Simulation summary

DFT-PBEsol run on AlAg6(101) (space group I4/mmm, No. 139), 8.7 Å thick (remark: doubtful) finished: density of states within about 0.2 eV of the Fermi energy = 0.311 states/eV per atom
DFT (LDA) run on Ir3PtAl4 (space group P4/mmm), (110) surface, 10.3 Å film finished: density of states within about 0.2 eV of the Fermi energy = 0.464 states/eV per atom
DFT-PBEsol run on Mo3Ta(100) (space group C2/m, No. 12), 7.9 Å thick finished: density of states within about 0.2 eV of the Fermi energy = 0.964 states/eV per atom
DFT-HSE06 run on LaCoGe2, (001) film, about 8 Å thick, with Ni for the outermost Co finished: density of states within about 0.2 eV of the Fermi energy = 0.394 states/eV per atom
mBEEF run on AgRuTi4(110) (space group P4/mmm, No. 123), 8.5 Å thick finished: density of states within about 0.2 eV of the Fermi energy = 0.993 states/eV per atom
DFT-PBEsol run on AlZn3Sc2(10-10) (space group P63/mmc, No. 194), 4.5 Å thick finished: density of states within about 0.2 eV of the Fermi energy = 1.141 states/eV per atom
DFT-PBEsol run on Mo2Ta2CN(10-10) (space group P-3m1, No. 164), 13.4 Å thick finished: density of states within about 0.2 eV of the Fermi energy = 0.688 states/eV per atom
DFT (LDA) run on Pd4Cu3In2 (space group C2/m) finished: density of states within about 0.2 eV of the Fermi energy = 0.370 states/eV per atom
DFT-PBEsol run on VNiO4(110) (space group C2/m, No. 12), 10.5 Å thick finished: density of states within about 0.2 eV of the Fermi energy = 0.271 states/eV per atom, spin polarization ratio near the Fermi energy = 83.54 %, highest spin magnetic moment among all atomic sites = 0.667 μ_B
DFT-PBEsol run on Ti2FeIn, (110) film, about 8 Å thick (on the ordered crystal's own axes) finished: density of states within about 0.2 eV of the Fermi energy = 0.936 states/eV per atom
rev-vdW-DF2 run on α-TiCl3 (space group R-3, No. 148), two-dimensional (2D) nanosheet, number of layers: 2 finished: density of states within about 0.2 eV of the Fermi energy = 0.689 states/eV per atom, spin polarization ratio near the Fermi energy = 99.91 %, highest spin magnetic moment among all atomic sites = 0.835 μ_B
HSEsol run on ZnW2Ti3, (110)-cut slab, ~9 Å thick, outermost Ti replaced by Zr finished: density of states within about 0.2 eV of the Fermi energy = 0.736 states/eV per atom